First-principles data

A neutral germanium monovacancy (V(Ge)) (next to 2 Ge and 2 Si) in ordered Ge0.4Si0.6 (space group Imma, No. 74) (50-atom cell, Ge-rich growth conditions) was studied in SevenNet-0 (machine-learned potential), where its formation energy equals 1.9 eV.

Within r2SCAN, TiIn3Al4N8 (space group P3m1, No. 156) is found to have a density of states within about 0.4 eV of the Fermi energy of 0.140 states/eV per atom and an alloy formation enthalpy from the P3m1 parent compounds TiAlN2 and InAlN2 of 16.93 meV atom⁻¹.

AuSe6Br2 (space group P-1) was studied in r2SCAN (remark: doubtful: the average over energy may be far from the value at the Fermi level itself, and can even change the other way), where its density of states within about 0.4 eV of the Fermi energy equals 0.291 states/eV per atom.

Within r2SCAN+SOC, germanium on the arsenic site (Ge(As)) (8-fold site) in La2Ir4InAs3 (space group P-4m2, No. 115) (1/12 substitution) is found to have a density of states within about 0.4 eV of the Fermi energy of 0.478 states/eV per atom.

FrCrSe2(11-20) surface (space group R-3m, No. 166) (5.8 Å thick) was studied in optB86b-vdW+U (remark: doubtful: it includes the strain energy of another functional's geometry), where its γ_surf equals 0.5 J/m^2.

Within HSEsol, HfNb5Mn4Ru2 (space group I4mm, No. 107) (dopants on nearby sites) (remark: doubtful: it includes the strain energy of another functional's geometry) is found to have a defect–defect interaction energy (negative if attractive) of -0.238 eV.

In2MnZr2Se6(110) surface (space group C2/m, No. 12) (10.9 Å thick) was studied in PBEsol, where its magnetic moment per atom equals 0.5 Bohr magnetons per atom.

Within mBEEF, indium on the scandium site (In(Sc)) (site 1 of 3) in Sc5Ti3N8 (space group R-3m, No. 166) (In doping level: 20%) is found to have a density of states within about 0.4 eV of the Fermi energy of 0.262 states/eV per atom.

A neutral hafnium self-interstitial (Hf(i)) in ordered Sc7Hf0.5Ti0.5 (space group Amm2, No. 38) (cell size N_atoms = 32) was studied in HSE06, where its density of states within about 0.4 eV of the Fermi energy equals 1.036 states/eV per atom.

A neutral copper monovacancy (V(Cu)) (site 2 of 2) in La4Cu3S4O4 (space group Fmm2, No. 42) (cell size N_atoms = 30) was studied in HISS (remark: doubtful: the run may have ended in a false, metastable or unconverged electronic or spin state), where its density of states within about 0.4 eV of the Fermi energy equals 0.302 states/eV per atom.

Within HSE12s, V2Te3 (space group C2/m) is found to have a computed band gap of 0.0 eV.

CaNbO3 (space group R3c) was studied in BEEF-vdW (remark: doubtful: it includes the strain energy of another functional's geometry), where its formation energy from the elements equals -2.9 eV/atom.